First-principles data

- clean Co(0001), ordered monolayer of the amine C18H39N (R-NH2 → RNH2*, R = octadecyl), 1-molecule cell, 3.81 molecules/nm²: r2SCAN+rVV10 on rev-vdW-DF2 geometries (remark: not checked against measurements; uncertain by about 0.2 μB) adsorption-induced change in the spin magnetic moment of the ferromagnetic slab -0.1 μB per molecule